## SnNa₂Cl₆ (No. 162)
r2SCAN+D3(BJ)-ATM results
ΔE_f: -1.6 eV per atom

## Cd2HgZnTe4 (P-4m2)
LDA results
ΔE_f: -0.3 eV per atom

## Mg2ZnBi2 (P3m1)
PET-MAD-S 1.6 (machine-learned potential) results
ΔE_f: -0.2 eV per atom

## YLa₂Ag (No. 123)
PET-OMAD-S (machine-learned potential) results
ΔE_f: 0.0 eV per atom

## MgSc2In (Cmcm)
MS0 results
ΔE_f: -0.4 eV per atom

## ordered CdPbS₀.₅Se₁.₅ (No. 156)
rMS-RPBEl results
ΔE_f: -0.4 eV per atom

## Ta₃ZrY₄As₄ (No. 12)
PET-OMat-S (machine-learned potential) results
ΔE_f: -0.9 eV per atom

## Al₃AsSb₂ (No. 156)
TPSS results
ΔE_f: -0.2 eV per atom

## TaTiRh4Al6 (I4/mmm)
MACE-MPA-0 (machine-learned potential) results
ΔE_f: -0.8 eV per atom

## CdHf₂C (No. 166)
HSE06 results
ΔE_f: -0.7 eV per atom

## Zn₂CdBe₃Se₆ (No. 156)
PET-OMat-S (machine-learned potential) results
ΔE_f: -0.7 eV per atom

## Cu₇Ir (No. 123)
LDA results
ΔE_f: 0.1 eV per atom

## Pd8TeS (P-4)
r2SCAN results
ΔE_f: -0.2 eV per atom

## HgCsRbTe (No. 216)
rMS-RPBEl results
ΔE_f: -0.8 eV per atom

## Ga₂InBN₄ (No. 160)
MACE-MPA-0 (machine-learned potential) results
ΔE_f: -0.2 eV per atom

## Sr4ZnCdBi4 (Cm)
vdW-DF-cx results
ΔE_f: -0.7 eV per atom

## TaPd6Al (P4/mmm)
TM results
ΔE_f: -0.6 eV per atom

## Cu₂PbSrO₂Te₂ (No. 156)
optB88-vdW results
ΔE_f: -1.0 eV per atom

## HgCuLiSiS₄ (No. 82)
PET-MAD-S 1.6 (machine-learned potential) results
ΔE_f: -0.8 eV per atom

## Ga₂CdZr (No. 123)
vdW-DF2 results
ΔE_f: -0.2 eV per atom

## NiTiSi (No. 12)
PBEsol results
ΔE_f: -0.8 eV per atom

## TiIrRhIn (I-4m2)
vdW-DF3-opt2 results
ΔE_f: -0.6 eV per atom

## ordered ScSb₀.₇₅As₀.₂₅ (No. 221)
LDA results
ΔE_f: -1.1 eV per atom

## Ga₂Cu₂O₅ (No. 160)
r2SCAN results
ΔE_f: -1.3 eV per atom